Crystal & System & Method & Remark & Shortest bond length Ti-Br [Å] & Longest bond length Ti-Br [Å] & Shortest bond length Ti-Ru (to the surface) [Å] & Longest bond length Ti-Ru (to the surface) [Å] & Height above the adsorbate-free surface's top heavy atom [Å] \\
\hline
pristine ruthenium (0001) substrate & Ti atom (bonded to 4 Br, and to 4 Ru of the surface) of intact adsorbed TiBr4, surface coverage 0.99 nm⁻² & r²SCAN+rVV10 & partly dissociated, with a bond stretched by over 18% & 2.53 & 2.87 & 2.38 & 3.06 & 2.0 \\